When Sr₂Cu(SeO₃)₃ (space group P1̄) is calculated with r2SCAN, the copper electric field gradient (Vzz) is -16.1 ×10²¹ V/m², the EFG asymmetry parameter η at the Cu site is 0.05, the magnitude of e²qQ/h at the Cu site is 85.6 MHz and the highest NQR transition frequency for Cu is 42.8 MHz.
When ordered Cs₀.₅Li₀.₅FeCl₃ (space group P1) is calculated with HSE06, the calculated band gap Eg is 3.71 eV.
We ran r2SCAN on TiPd₄Sn (space group C2/m) and found that its titanium electric field gradient (Vzz) is 2.00 ×10²¹ V/m², its EFG asymmetry parameter η at the Ti site is 0.66, its magnitude of e²qQ/h at the Ti site is 11.9 MHz, its highest NQR transition frequency for Ti is 2.44 MHz, its tin electric field gradient (Vzz) is -8.21 ×10²¹ V/m² and its EFG asymmetry parameter η at the Sn site is 0.54.
When ordered K₁.₅Na₀.₅AgAs (space group Pm) is calculated with r2SCAN+rVV10, the sodium electric field gradient (Vzz) is -0.51 ×10²¹ V/m², the EFG asymmetry parameter η at the Na site is 0.98, the magnitude of e²qQ/h at the Na site is 1.29 MHz, the highest NQR transition frequency for Na is 0.739 MHz, the silver electric field gradient (Vzz) is -20.4 ×10²¹ V/m² and the EFG asymmetry parameter η at the Ag site is 0.27.
When Ti₄Mo₅ (space group C2/m) is calculated with r2SCAN (remark: metallic, and in good metals electrons carry most of the heat), the ratio of bulk to shear moduli (K/G) is 3.76, the longitudinal acoustic velocity is 5.67 km s⁻¹, the S-wave velocity VS is 2.51 km s⁻¹, the mean acoustic wave velocity is 2.84 km s⁻¹, the T_Debye is 336 K and the κL,min is 0.94 W/m-K.
We ran r2SCAN on Hf₆Fe₅Ir (space group Cmmm) and found that its largest magnetic moment from the spin density integrated over an atomic sphere is 1.32 Bohr magnetons.
We ran r2SCAN+rVV10 on Cs3Tl2Br7 (space group I4/mmm) (remark: metallic, and in good metals electrons carry most of the heat) and found that its ratio of bulk to shear moduli (K/G) is 3.30, its longitudinal acoustic velocity is 2.40 km s⁻¹, its S-wave velocity VS is 1.11 km s⁻¹, its mean acoustic wave velocity is 1.25 km s⁻¹, its T_Debye is 109 K and its κL,min is 0.22 W/m-K.
When NbW2B4 (space group Immm) is calculated with r2SCAN, the electronic density of states at the Fermi level N(EF) is 0.30 per eV per atom.
We ran r2SCAN on Ga6AlSn (space group P4/mmm) and found that its L* value is 96, its a* value is 0.00, its CIELAB b* (+ yellow, − blue) is 0.00 and its chroma C* is 0.00.
We ran r2SCAN on Hf2Ni4ZnIn (space group P-3m1) and found that its wavelength of the reflectance dip is 520 nm and its reflectivity at the dip wavelength is 40 %.
We ran r2SCAN on Sr3Sn2O7 (space group Cmcm) and found that its tin electric field gradient (Vzz) is -4.56 ×10²¹ V/m² and its EFG asymmetry parameter η at the Sn site is 0.35.
We ran r2SCAN+rVV10 on FeNbTe2 (space group Pmna) and found that its magnitude of the Fe spin magnetic moment with spin-orbit coupling is 2.52 Bohr magnetons, its magnitude of the Nb spin magnetic moment with spin-orbit coupling is 0.35 Bohr magnetons and its total spin magnetic moment with spin-orbit coupling is 2.10 μB per formula unit.